Within r2SCAN, a neutral vacancy on the cadmium sublattice (site 2 of 2) in AgCd2GaS2Se2 (Pm, #6) (32-atom supercell, referenced to the pure elements) is found to have a ΔEf of 2.22 eV.
Within HSE06, Y4Ga2N(001) (I4/mmm, #139) (7.4 Å thick layer) is found to have a D(E) averaged from about 0.2 eV below to about 0.2 eV above EF of 0.475 states/eV per atom.
Cobalt replacing iridium in Ti6IrBi (Pm-3, #200) (1 in every 4 substituted) was studied in HSE06, where its D(E) averaged from about 0.4 eV below to about 0.4 eV above EF equals 0.588 states/eV per atom.
A neutral gallium antisite on the platinum site (4-fold site) in Ca2Pt3CuGa4 (P-4m2, #115) (30-atom supercell) was studied in HSE06, where its D(E) averaged from about 0.4 eV below to about 0.4 eV above EF equals 0.378 states/eV per atom.
Hf5TaFe4(110) (P4/mmm, #123) (8.8 Å thick layer) was studied in HSE06, where its D(E) averaged from about 0.2 eV below to about 0.2 eV above EF equals 0.528 states/eV per atom.
A neutral vacancy on the tellurium sublattice (next to 1 Cr and 3 Cu) in BaCuCrTe3 (P21/m, #11) (24-atom supercell) was studied in r2SCAN, where its average outward displacement of the defect's nearest neighbors equals -0.394 Å and its maximum atomic displacement in the host lattice equals 1.341 Å.
ZrTiSiGe(010) (Pm, #6) (9.2 Å thick layer) was studied in r2SCAN, where its electron work function equals 3.75 eV.
Mg4RhAg3 (P4/mmm, #123) was studied in OFR2, where its calculated band gap Eg equals 0.00 eV.
The (10-10) surface of CaBi (P63/mmc) (12.6 Å film) was studied in r2SCAN+SOC (remark: doubtful: it includes the strain energy of another functional's geometry), where its surface energy γ equals 0.55 J/m2.
Mercury replacing indium (site 1 of 2) in Ti2In5 (P4/mbm, #127) (1 in every 20 substituted) was studied in r2SCAN, where its unit-cell edge length a equals 10.04 Å, its lattice parameter c equals 2.982 Å, its doped-site bond distance d_avg, averaged over the 10 nearest neighbours equals 2.971 Å and its relative change in volume per atom equals -0.110 %.
Within r2SCAN, Cu5Co2PtNi6 (Cm, #8) is found to have a calculated band gap Eg of 0.00 eV.
A neutral rhodium antisite on the niobium site (site 1 of 3) in Nb7Rh (R-3m, #166) (32-atom supercell) was studied in r2SCAN, where its D(E) averaged from about 0.4 eV below to about 0.4 eV above EF equals 0.853 states/eV per atom.
Within r2SCAN+rVV10, aluminum replacing zinc in Cu6ZnO8 (Fm-3m, #225) (1 in every 4 substituted) (remark: doubtful: it includes the strain energy of another functional's geometry) is found to have an energy of substitution of -3.71 eV.
A (001) surface slab of Cu2Al (thickness of about 11 Å, with substitution of the outermost Al by Sn) was studied in PBEsol, where its D(E) averaged from about 0.2 eV below to about 0.2 eV above EF equals 0.332 states/eV per atom.
Within EAM (force field), WCoPt2 (I4/mmm) (remark: without LO-TO splitting) is found to have an ω_max(Γ) of 210 cm-1.
A neutral vacancy on the carbon sublattice (next to 3 Hf and 3 Ti) in HfTi4Al2C3 (R-3m, #166) (40-atom supercell) was studied in PBEsol, where its D(E) averaged from about 0.4 eV below to about 0.4 eV above EF equals 0.403 states/eV per atom.